DFT results

Formula  Symmetry  Method  Result
lanthanum nickel manganite  Fm-3m, no. 225  r²SCAN+U  electrons per atom (filled shells, La 5d) 1.1; band centre from the valence band top (filled shells, La 5d) -3.40 eV; electrons per atom (filled shells, La 4f) 0.2; band centre from the valence band top (filled shells, La 4f) -2.39 eV; electrons per atom (filled shells, Ni 3d) 8.1; band centre from the valence band top (filled shells, Ni 3d) -3.02 eV
CsRb2Br3  P-3m1  r²SCAN+rVV10  electrons per atom (filled shells, Cs 5p) 6.0; band centre from the valence band top (filled shells, Cs 5p) -6.30 eV; electrons per atom (filled shells, Rb 4p) 6.0; band centre from the valence band top (filled shells, Rb 4p) -8.69 eV; electrons per atom (filled shells, Br 4p) 5.8; band centre from the valence band top (filled shells, Br 4p) -0.34 eV
Ta<sub>5</sub>GaB<sub>2</sub>  I4/mcm, no. 140  DFT-r2SCAN  electrons per atom (filled shells, Ta 5d) 3.9; band centre from the Fermi level (filled shells, Ta 5d) -2.22 eV; electrons per atom (filled shells, Ga 4s) 1.1; band centre from the Fermi level (filled shells, Ga 4s) -7.30 eV; electrons per atom (filled shells, Ga 4p) 2.6; band centre from the Fermi level (filled shells, Ga 4p) -2.76 eV
Eu<sub>2</sub>RuRh<sub>4</sub>B<sub>4</sub>  Fmmm, no. 69  DFT-r2SCAN  electrons per atom (filled shells, Eu 5d) 1.6; band centre from the Fermi level (filled shells, Eu 5d) -3.13 eV; electrons per atom (filled shells, Eu 4f) 6.7; band centre from the Fermi level (filled shells, Eu 4f) -0.42 eV; electrons per atom (filled shells, Ru 4d) 7.2; band centre from the Fermi level (filled shells, Ru 4d) -2.36 eV
CaLa<sub>2</sub>FeO<sub>6</sub>  C2/m, no. 12  r²SCAN+U  electrons per atom (filled shells, La 5d) 1.2; band centre from the valence band top (filled shells, La 5d) -2.62 eV; electrons per atom (filled shells, La 4f) 0.2; band centre from the valence band top (filled shells, La 4f) -1.80 eV; electrons per atom (filled shells, Fe 3d) 5.6; band centre from the valence band top (filled shells, Fe 3d) -5.68 eV
Sc4InSnN2  P-6m2  DFT-r2SCAN  electrons per atom (filled shells, Sn 5s) 1.5; band centre from the Fermi level (filled shells, Sn 5s) -7.45 eV; electrons per atom (filled shells, Sn 5p) 2.9; band centre from the Fermi level (filled shells, Sn 5p) -2.92 eV; electrons per atom (filled shells, N 2p) 4.2; band centre from the Fermi level (filled shells, N 2p) -4.20 eV
CaCrAl<sub>11</sub>  C2/m, no. 12  DFT-r2SCAN  electrons per atom (filled shells, Cr 3d) 5.4; band centre from the Fermi level (filled shells, Cr 3d) -1.98 eV; electrons per atom (filled shells, Al 3p) 2.2; band centre from the Fermi level (filled shells, Al 3p) -4.12 eV
Cu<sub>3</sub>MnSe<sub>2</sub>S<sub>2</sub>  Cmm2, no. 35  DFT-r2SCAN  electrons per atom (filled shells, Cu 3d) 9.6; band centre from the valence band top (filled shells, Cu 3d) -2.71 eV; electrons per atom (filled shells, Mn 3d) 5.6; band centre from the valence band top (filled shells, Mn 3d) -3.17 eV; electrons per atom (filled shells, Se 4p) 4.6; band centre from the valence band top (filled shells, Se 4p) -3.52 eV
NbV4Sn  F-43m  DFT-r2SCAN  electrons per atom (filled shells, Nb 4d) 4.5; band centre from the Fermi level (filled shells, Nb 4d) -1.75 eV; electrons per atom (filled shells, V 3d) 4.0; band centre from the Fermi level (filled shells, V 3d) -1.48 eV; electrons per atom (filled shells, Sn 5s) 1.3; band centre from the Fermi level (filled shells, Sn 5s) -8.63 eV
PbFeNpO6  P-31c  r²SCAN+U  electrons per atom (filled shells, Pb 6s) 1.9; band centre from the valence band top (filled shells, Pb 6s) -5.44 eV; electrons per atom (filled shells, Pb 6p) 0.7; band centre from the valence band top (filled shells, Pb 6p) -3.57 eV; electrons per atom (filled shells, Fe 3d) 5.6; band centre from the valence band top (filled shells, Fe 3d) -5.93 eV
Sc<sub>3</sub>NiAl<sub>2</sub>C  Fd-3m, no. 227  DFT-r2SCAN  electrons per atom (filled shells, C 2p) 3.5; band centre from the Fermi level (filled shells, C 2p) -2.38 eV
La<sub>5</sub>SnSb<sub>4</sub>  I4/m, no. 87  r²SCAN+rVV10  electrons per atom (filled shells, La 5d) 2.0; electrons per atom (filled shells, La 4f) 0.1; band centre from the Fermi level (filled shells, La 4f) -0.97 eV; electrons per atom (filled shells, Sn 5s) 1.5; band centre from the Fermi level (filled shells, Sn 5s) -6.29 eV; electrons per atom (filled shells, Sn 5p) 3.0
BaAu<sub>2</sub>As<sub>2</sub>  C2/m, no. 12  DFT-r2SCAN  electrons per atom (filled shells, As 4p) 3.9; band centre from the Fermi level (filled shells, As 4p) -3.57 eV
C15H14N4O  P-1  r²SCAN+rVV10  electrons per atom (filled shells, C 2p) 2.7; band centre from the valence band top (filled shells, C 2p) -5.11 eV; electrons per atom (filled shells, H 1s) 0.6; band centre from the valence band top (filled shells, H 1s) -6.01 eV; electrons per atom (filled shells, O 2p) 3.8; band centre from the valence band top (filled shells, O 2p) -5.62 eV
K<sub>3</sub>Na<sub>4</sub>Si<sub>3</sub>(BF<sub>4</sub>)F<sub>18</sub>  Imm2, no. 44  DFT-r2SCAN  electrons per atom (filled shells, K 3p) 6.0; band centre from the valence band top (filled shells, K 3p) -9.21 eV; electrons per atom (filled shells, Si 3p) 0.6; band centre from the valence band top (filled shells, Si 3p) -3.99 eV; electrons per atom (filled shells, B 2p) 0.8; band centre from the valence band top (filled shells, B 2p) -4.72 eV
Ca<sub>2</sub>Ga<sub>5</sub>Al<sub>3</sub>  P-4m2, no. 115  DFT-r2SCAN  electrons per atom (filled shells, Ga 4s) 1.1; band centre from the Fermi level (filled shells, Ga 4s) -6.81 eV; electrons per atom (filled shells, Ga 4p) 2.3; band centre from the Fermi level (filled shells, Ga 4p) -3.67 eV; electrons per atom (filled shells, Al 3p) 2.4; band centre from the Fermi level (filled shells, Al 3p) -3.49 eV
GdNi<sub>7</sub>O<sub>12</sub>  Im-3, no. 204  r²SCAN+U  electrons per atom (filled shells, Gd 5d) 1.1; band centre from the Fermi level (filled shells, Gd 5d) -3.72 eV; electrons per atom (filled shells, Gd 4f) 7.1; band centre from the Fermi level (filled shells, Gd 4f) -3.32 eV; electrons per atom (filled shells, Ni 3d) 8.0; band centre from the Fermi level (filled shells, Ni 3d) -3.96 eV
Fr3HI2  P-3m1  r²SCAN+rVV10  electrons per atom (filled shells, H 1s) 1.6; band centre from the valence band top (filled shells, H 1s) -0.09 eV; electrons per atom (filled shells, I 5p) 5.7; band centre from the valence band top (filled shells, I 5p) -1.59 eV
C<sub>15</sub>H<sub>17</sub>NO  P2<sub>1</sub>, no. 4  r²SCAN+rVV10  electrons per atom (filled shells, N 2p) 3.5; band centre from the valence band top (filled shells, N 2p) -4.69 eV
Ca<sub>4</sub>Al<sub>6</sub>WO<sub>16</sub>  I-4, no. 82  DFT-r2SCAN  electrons per atom (filled shells, Al 3p) 0.7; band centre from the valence band top (filled shells, Al 3p) -2.66 eV; electrons per atom (filled shells, W 5d) 3.2; band centre from the valence band top (filled shells, W 5d) -3.86 eV; electrons per atom (filled shells, O 2p) 5.2; band centre from the valence band top (filled shells, O 2p) -1.85 eV
SrPt<sub>3</sub>  R-3m, no. 166  DFT-r2SCAN  electrons per atom (filled shells, Pt 5d) 9.1; band centre from the Fermi level (filled shells, Pt 5d) -3.15 eV
CdAt<sub>3</sub>  C2, no. 5  r²SCAN+rVV10  electrons per atom (filled shells, Cd 4d) 10; band centre from the valence band top (filled shells, Cd 4d) -8.28 eV; electrons per atom (filled shells, At 6p) 5.3; band centre from the valence band top (filled shells, At 6p) -1.74 eV
C2H4K2N2O5  P21/c  r²SCAN+rVV10  electrons per atom (filled shells, K 3p) 6.0; band centre from the valence band top (filled shells, K 3p) -12.09 eV; electrons per atom (filled shells, C 2p) 2.3; band centre from the valence band top (filled shells, C 2p) -6.39 eV; electrons per atom (filled shells, O 2p) 4.7; band centre from the valence band top (filled shells, O 2p) -3.54 eV
ScAlSi  P-62m  DFT-r2SCAN  electrons per atom (filled shells, Sc 3d) 2.1; band centre from the Fermi level (filled shells, Sc 3d) -2.08 eV; electrons per atom (filled shells, Al 3p) 2.2; band centre from the Fermi level (filled shells, Al 3p) -4.38 eV; electrons per atom (filled shells, Si 3p) 3.1; band centre from the Fermi level (filled shells, Si 3p) -3.64 eV